Formula  Space group  System  Theory  Result
tantalum trialuminide  I4/mmm, no. 139  D0₂₂ type, tensile loading along [001] superimposed on 4 GPa hydrostatic pressure held fixed, remaining stresses relaxed, stress and strain referred to the pressurized reference state  r²SCAN  transverse strain (along [100], at 15% tensile strain) -1.5 %
TiN  Fm-3m  ordered alloy with Zr on 1 of 8 Ti sites, neutral Ti7ZrN8 cell of symmetry Fm-3m, in tension along [100], other stresses relaxed  r²SCAN  transverse strain (along [010], at 1% tensile strain) -0.2 %; transverse strain (along [010], at 2.5% tensile strain) -0.4 %; transverse strain (along [010], at 5% tensile strain) -0.8 %; transverse strain (along [010], at 7.5% tensile strain) -1.2 %; transverse strain (along [010], at 10% tensile strain) -1.5 %; transverse strain (along [010], at 12.5% tensile strain) -1.8 %